DFT results

formula & system & method & WBI(Si–B_leaving) & IAO charge on the central Si atom [e] & IAO charge on the leaving B [e] \\
\hline
intermediate in the aqueous cleavage of the Si-B bond of SiH2(OH)-BH3⁻ (a cluster model of boron-doped silicon) by water (helped by NH3) & 3 further explicit waters, etchant at 1 mol/L, direct path with no adduct; at this point: with the bond whole & ωB97M-V/SMD//B3LYP-D4 & 0.27 & 1.24 & -0.35 \\